Calculated properties

Calculations on amorphous Si0.5Al0.24B0.17Mg0.09O1.705 with r²SCAN+rVV10 (remark: a learned potential made the glass) yield a density of 2.499 g/cm³, a Young's modulus of 83.627 GPa, a mean coordination of the cations of 4.022, a mean bond length of 1.680 Å and a formation energy of -2.932 eV/atom.